Simulation summary

Formula; System; Functional; Remark; Result
bare, unpassivated (10-10) AlN; "surface Al atom (bonded to 3 N, and to C of the adsorbate; 0.1 Å below the adsorbate-free surface's top heavy atom) beside reacted SiMe4 (split into C3H9Si (on Al and N) and CH3 (on Al)), coverage 1.08 per nm²"; r²SCAN ΔSCF on r²SCAN+rVV10 geometries; "its lab check passed, but had no case like this; its calibration, in a metal, may not carry over; other products may be lower"; BE(Al 2p3/2) relative to E_vac of the surface prior to adsorption (single-line experimental calibration) 78.24 eV
Al₂O₃(0001) (α phase, clean surface); "surface Al atom (bonded to 3 O, and to I of the adsorbate; 0.8 Å above the adsorbate-free surface's top heavy atom; one of 3 alike) beside reacted SiI4 (split into I3Si (on Al and O) and I (on Al)), coverage 0.73 per nm²"; PBEsol ΔSCF on r²SCAN+rVV10 geometries; "its lab check passed, but had no case like this; its calibration, in a metal, may not carry over; other products may be lower"; BE(Al 2p3/2) relative to E_vac of the surface prior to adsorption (single-line experimental calibration) 78.69 eV
clean Al(111) surface; "surface Al atom (bonded to 9 Al, and to C of the adsorbate; 0.2 Å above the adsorbate-free surface's top heavy atom) beside intact adsorbed acetic acid, coverage 0.91 per nm²"; RPBE ΔSCF on r²SCAN+rVV10 geometries; its lab check passed, but had no case like this; "binding energy of the Al 2p3/2 photoemission line (zero at the Fermi level, calibrated using one measured line) 72.61 eV; Al 2p3/2 chemical shift referenced to the substrate's own Al 2p3/2 line -0.03 eV"
(101) surface of α-cristobalite SiO₂ with a single-silanol density of 4.9 nm⁻²; Al atom (bonded to 3 C, and to O of the surface) of intact adsorbed Al(iBu)3, coverage 0.61 per nm²; PBEsol ΔSCF on r²SCAN+rVV10 geometries; "its lab check passed, but had no case like this; its calibration, in a metal, may not carry over"; BE(Al 2p3/2) relative to E_vac of the surface prior to adsorption (single-line experimental calibration) 77.57 eV
bare, unpassivated (110) NiAl; "surface Al atom (bonded to 6 Ni and 2 Al, and to F and N of the adsorbate; 0.3 Å above the adsorbate-free surface's top heavy atom) beside reacted NF3 (split into N (on Al and Ni) and 3 × F (on Al)), coverage 1.08 per nm²"; RPBE ΔSCF on r²SCAN+rVV10 geometries; "its lab check passed, but had no case like this; its calibration, in a metal, may not carry over; other products may be lower"; binding energy of the Al 2p3/2 photoemission line (zero at the Fermi level, calibrated using one measured line) 73.15 eV
bare, unpassivated (110) RuAl; "surface Al atom (bonded to 6 Ru and 3 Al, and to Cl of the adsorbate; level with the adsorbate-free surface's top heavy atom; one of 3 alike) beside reacted SiMeCl3 (split into CH3Si (on Al and Ru) and 3 × Cl (on Al and Ru)), coverage 1.00 per nm²"; RPBE ΔSCF on r²SCAN+rVV10 geometries; "its lab check passed, but had no case like this; its calibration, in a metal, may not carry over; other products may be lower"; binding energy of the Al 2p3/2 photoemission line (zero at the Fermi level, calibrated using one measured line) 72.31 eV